HSE run on ordered Ba0.25Sr0.75C2 (C2) (remark: doubtful: it includes the strain energy of another functional's geometry) finished: energy relative to the composition-weighted average of BaC2 and SrC2 in their C2/c forms = 5.739 meV per atom